Computed values

formula; symmetry; system; functional; remark; surface energy σ [J/m²]
vanadium molybdenum arsenide VMoAs₄; Cm, no. 8; (010) face, film thickness 9.8 Å; r2SCAN+SOC; doubtful: it includes the strain energy of another functional's geometry; 1.4
intermetallic Ta₅Mo₄Ni (101) surface; P4/mmm, no. 123; film thickness 9.4 Å; EAM (force field); -; 2.6